Crystal & Space group & Case & Theory & Remark & Result \\
\hline
trigonal Sc$_{2}$Se & P-3m1 & Va$_{\mathrm{Se}}^{×}$ defect, 27 atoms/cell & r2SCAN & - & average outward displacement of the defect's nearest neighbors -0.094 Å; maximum host-atom displacement 0.110 Å \\
tetragonal ScGe$_{2}$TaO$_{8}$ & I-4m2 & Va$_{\mathrm{Ge}}^{×}$ defect (site 1 of 2), 24-atom cell, chemical potentials of the pure elements & r2SCAN & - & defect formation enthalpy ΔH$_{f}$ 11.23 eV \\
V2RhPd2 & I4/mmm & - & PET-OMat-S (machine-learned potential) & - & atomic volume 14.2 Å3/atom \\
tetragonal K$_{3}$CrO$_{8}$ & I-42m & Ba$_{\mathrm{K}}$ defect (12-fold site), on 1 of 6 sublattice sites & r2SCAN & doubtful & substitution energy E$_{sub}$ -1.73 eV \\
wolframite-type MgMoO4 & P2/c & - & HSE06 & doubtful & hole effective mass (harmonic mean over directions) 2.296 m0 \\
InSe2 & - & neutral Se vacancy (next to 3 In) in a sheet, 24-atom cell & HSEsol & doubtful & electron affinity χ 6.16 eV \\
monoclinic CoNiInSb(1 0 0) slab & P2$_{1}$ & 19.4 Å thick & HSE12s & doubtful: it includes the strain energy of another functional's geometry & E$_{surf}$ 0.60 J/m2 \\
PtCoO2 & R-3m & Ag substituting for Pt, 25% Ag & WC & - & density of states within about 0.4 eV of the Fermi energy 0.328 states/eV per atom \\
rhombohedral Zr$_{4}$RhCu$_{3}$ & R-3m & Va$_{\mathrm{Zr}}^{×}$ defect (14-fold site), 32-atom cell, chemical potentials of the pure elements & BEEF-vdW & doubtful: it includes the strain energy of another functional's geometry & defect formation enthalpy ΔH$_{f}$ 2.03 eV \\
rhombohedral MgAgCl$_{3}$ & R-3 & - & r²SCAN-L & - & calculated lowest direct bandgap 3.443 eV \\
tetragonal CrRh$_{2}$(1 1 0) slab & I4/mmm & 9.4 Å thick & vdW-DF-C09 & doubtful: it includes the strain energy of another functional's geometry & E$_{surf}$ 3.17 J/m2 \\
cubic Cs$_{2}$SnHgBr$_{6}$ & Fm-3m & Va$_{\mathrm{Sn}}^{×}$ defect, 40-atom cell, chemical potentials of the pure elements & PET-OMat-S+D3(BJ) (machine-learned potential) & - & defect formation enthalpy ΔH$_{f}$ 1.42 eV \\